beta-Si3N4, magnesium-for-silicon substitution (Mg_Si), net charge -2 e by r2SCAN -> Bader charge of N (one atom 3.4 Å from the defect's centre) -2.31 e